{"formula": "orthorhombic Mg1 O5 Sc1 Ta1", "sg": "Amm2", "case": "S_O (site 2 of 6), 1/30 substitution", "xc": "rMS-RPBEl", "remark": "doubtful: it includes the strain energy of another functional's geometry", "ΔE_sub [eV]": 4.3}
{"formula": "1T-ZrTe2", "case": "Sb_Zr, 1/9 substitution", "xc": "r2SCAN+rVV10", "remark": "doubtful: it includes the strain energy of another functional's geometry", "ΔE_sub [eV]": 3.3}
{"formula": "rhombohedral Ga1 In1 O4 Zn1", "sg": "R3m", "case": "Na_In, 1/7 substitution", "xc": "r2SCAN+D3(BJ)-ATM", "remark": "doubtful: it includes the strain energy of another functional's geometry", "ΔE_sub [eV]": 4.4}
{"formula": "beta-WP2", "case": "Rh_W, 1/12 substitution", "xc": "r2SCAN+rVV10+SOC", "ΔE_sub [eV]": 0.6}